Calculated properties

| Formula | System | Method | Remark | C_Q(¹⁷O) [MHz] |
|---|---|---|---|---|
| non-crystalline InGaZnO4 formed by cooling at 270 kelvin per picosecond | O atom (bonded to 1 In, 1 Ga and 1 Zn; 2.71 Å from the defect) at an O vacancy holding one H (charge +1; as H on metal; the missing O was bonded to 2 In and 1 Ga; nearest metals Ga at 1.9 Å, In at 2.1 Å, In at 2.5 Å, Ga at 3.5 Å and In at 3.5 Å) | HSE06 on r²SCAN geometries | such values missed their lab check; a learned potential made the glass | 5.92 |